| Formula | Case | Functional | Minimum Mo-Al distance from the solute [angstrom] | Voronoi atomic volume of segregated Mo [Å^3] |
|---|---|---|---|---|
| Σ5 (210)[001] symmetric tilt CSL boundary in L1₂ Al₃Sc with Sc substituted by Mo | lowest-energy site, one solute atom per 1.12 nm² | DFT-r2SCAN | 2.65 | 16.4 |